Simulation summary

## CaMg₃La₂Pt₄ (space group C222, No. 21)
PBEsol results
near-Fermi-level density of states (DOS, window half-width ≈ 0.2 eV): 0.513 states/eV per atom

## ZrPd3Si5 (space group Imm2)
PBEsol results
near-Fermi-level density of states (DOS, window half-width ≈ 0.2 eV): 0.384 states/eV per atom

## Sr₂Zn₂GeSn (space group P-6m2, No. 187)
PBEsol+SOC results
near-Fermi-level density of states (DOS, window half-width ≈ 0.2 eV): 0.288 states/eV per atom

## LuPt₂Ni (space group P4/mmm, No. 123)
MS2 results
near-Fermi-level density of states (DOS, window half-width ≈ 0.2 eV): 0.510 states/eV per atom
⟨vF⟩: 3.662 10⁵ m/s
spin polarization near EF: -69.19 %
maximum atom-resolved spin moment: 0.585 μB